Formula, Symmetry, System, Functional, Remark, Result
Ta2S5, "Pmmn, orthorhombic", "(010) facet, 21.9 Å film", PW91, -, workfunction 5.30 eV
SnSSe, Cm, "P substituting for Se (site 4 of 4), 1 in 8", PBEsol+D3, doubtful: it includes the strain energy of another functional's geometry, substitutional energy 1.54 eV
TiMoS3Se, "P3m1, trigonal", "Se_S^0 (site 2 of 3), 24-atom cell, from the pure elements", r2SCAN, doubtful: it includes the strain energy of another functional's geometry, defect formation enthalpy ΔHf 0.33 eV
PtNiGeSi, Pmc21, "(010) surface, 6.0 Å film", PBE, -, mean nearest-neighbour distance 2.344 Å; extent of the slab's atomic coordinates along the surface normal 4.663 Å; minimum interatomic distance 2.305 Å
Pt3Te2SSe3, -, two-dimensional (2D) nanosheet, HSE06, -, calculated energy gap 1.76 eV
Sc2PBr3, "P4/mmm, tetragonal", -, LDA, -, bulk modulus K 67 GPa
WCrSe4, "P-6m2, hexagonal", "Br_Se (next to 3 W), 1 in 16", rev-vdW-DF2, "doubtful: the moment doesn't fit the electron count, so bands are partly filled on this k-mesh", total magnetic moment per cell 0.598 μ_B; maximum local spin moment 0.637 μ_B
Nb4N5, "I4/m, tetragonal", "(001) facet, 6.4 Å film", PBEsol, -, workfunction 3.28 eV
Ru, -, "(0001) slab, about 13 Å thick, with Pd for the outermost Ru", PBEsol, -, workfunction 5.12 eV
CdSb, Pbca, -, TPSS, doubtful: the gap is so narrow that the bands may be crossed or inverted, "calculated direct gap Eg,dir 0.325 eV"
ZrSiC2, "P63mc, hexagonal", -, PBEsol, -, length of lattice vector a 3.357 Å; lattice parameter c 10.83 Å
ordered Ta0.5Nb0.5C, "R-3m, rhombohedral", "(10-10) facet, 5.4 Å film", PBEsol, -, workfunction 4.20 eV
In3P2Sb, "P3m1, trigonal", "(11-20) facet, 4.3 Å film", LDA, doubtful: it includes the strain energy of another functional's geometry, surface energy per unit area 0.55 J/m^2
Sc2O3, "C2/m, monoclinic", "(100) facet, 16.9 Å film", PBEsol, -, mean nearest-neighbour distance 2.031 Å; extent of the slab's atomic coordinates along the surface normal 15.52 Å; minimum interatomic distance 1.985 Å
Sn3PbSe4, "Pm-3m, cubic", -, PBEsol, -, mass density 6.773 g cm⁻³; mean nearest-neighbour distance 2.998 Å; length of lattice vector a 5.996 Å; average nearest-neighbor distance around Sn (CN = 6) 2.998 Å; average nearest-neighbor distance around Pb (CN = 6) 2.998 Å
SnSi3Ge4, Cm, "neutral Ge vacancy (site 6 of 8), 48-atom cell, from the pure elements", WC, doubtful: it includes the strain energy of another functional's geometry, defect formation enthalpy ΔHf 2.67 eV